Compound & Case & Functional & Remark & Harmonic normal-mode frequency [cm^-1] \\
\hline
low-cristobalite SiO$_2$(101) (single-silanol coverage: 4.9 nm⁻²) & band of the symmetric Si-Cl stretch of Cl bonded to Si (one mode per cell) at the reacting site after the step O-H* + Si(nPr)Cl3 → O-SiCl3* + C3H8, in-plane cell area of 1.6 nm² & DFT-PBEsol & such values missed their lab check in r2SCAN+rVV10; the product may have lower forms; less sure, as it couples to atoms that were held & 442 \\